{"formula": "electron-attachment-induced cleavage of vapor-phase RuO2 into neutral RuO and the atomic oxygen anion", "xc": "ωB97M-V//ωB97X-D3(BJ)", "remark": "not checked against measurements; unsure, as CCSD(T) disagrees", "thermochemical reaction threshold ΔE(0 K) [eV]": 3.76}